Simulation summary

With AM05, we obtain for Al2Hg2MgCa (space group P-3m1) (remark: doubtful: it includes the strain energy of another functional's geometry) an enthalpy of formation of -0.25 eV per atom.
With DFT-PBEsol, we obtain for Ga2PSb (space group P3m1) an enthalpy of formation of -0.17 eV per atom.
Calculations on Sr3HfTiMnO9 (space group P3m1) with DFT-PBEsol yield an enthalpy of formation of -3.06 eV per atom.
Calculations on Ir2MnGa (space group P4/mmm) with DFT-r2SCAN yield an enthalpy of formation of -0.50 eV per atom.
Experimentally, ScB2 (AlB2 type, P6/mmm) has a formation enthalpy of -307 kJ/mol (solution calorimetry). With DFT-PBEsol, we obtain for ScB2 (space group Cmcm) an enthalpy of formation of -0.36 eV per atom.
Calculations on Ga5Ti3 (space group Pmmm) with AM05 (remark: doubtful: it includes the strain energy of another functional's geometry) yield an enthalpy of formation of -0.51 eV per atom.
Calculations on MgSrSi (space group Pnma) with vdW-DF-cx yield an enthalpy of formation of -0.51 eV per atom.
Calculations on PtLi2H6 (space group Fm-3m) with rSCAN (remark: doubtful: it includes the strain energy of another functional's geometry) yield an enthalpy of formation of -0.42 eV per atom.
Calculations on C5H13Cl3N2Zn (space group P2_1) with LAK (remark: doubtful: it includes the strain energy of another functional's geometry) yield an enthalpy of formation of -0.50 eV per atom.
Calculations on SO2 (space group Aea2) with RPA@r²SCAN (remark: doubtful: it includes the strain energy of another functional's geometry) yield an enthalpy of formation of -1.12 eV per atom.
With DFT-HSE06, we obtain for ZnPbSe2 (space group P4/mmm) (remark: doubtful: it includes the strain energy of another functional's geometry) an enthalpy of formation of -0.40 eV per atom.
In experiments on SiC (P63mc), the formation enthalpy is -66.6 kJ/mol, or -0.345 eV/atom (4H). With PET-OMAD-S (machine-learned potential), we obtain for 4H-SiC (started as P63mc (form 2)) an enthalpy of formation of -0.27 eV per atom.
Calculations on SbSe2 (space group C2/m) with PET-OMAD-S (machine-learned potential) (remark: doubtful: it includes the strain energy of another functional's geometry) yield an enthalpy of formation of -0.20 eV per atom.
With DFT (LDA), we obtain for W2TiO8 (space group P-3m1) (remark: doubtful: it includes the strain energy of another functional's geometry) an enthalpy of formation of -2.64 eV per atom.
With DFT-PBEsol, we obtain for B4NP2Sb (space group Pmm2) an enthalpy of formation of 0.08 eV per atom.
With r²SCAN+rVV10, we obtain for PtTe2O6F2 (space group P-3) an enthalpy of formation of -0.96 eV per atom.